Simulation summary

Calculations on Au 4-atom cluster supported on TiN(111) with a complete F layer occupying the next layer of N sites (lowest form found, unreacted with the surface) with GGA-PBEsol (remark: the same calculation in r2SCAN+rVV10 missed its lab check; a larger cell may hold a lower, longer shape; rests on an intact structure that is metastable against reacting with the surface; an idealized termination) yield an E_form per atom (vs. bulk metal) of 1.90 eV, a per-atom atomisation energy of the adsorbed cluster into gas-phase atoms, leaving the clean slab of 1.83 eV and an E_frag (2 + 2 atoms, fragments adsorbed) of 1.63 eV.